Formula	Case	Method	Remark	Stable charge across the gap of amorphous In3GaZn2O8 [e]
an O vacancy with added F near the interface of amorphous Al2O3 on amorphous In3GaZn2O8	2.2 Å into the amorphous Al2O3 from interface 1	HSE06	one site in one model; shallow levels aren't counted	1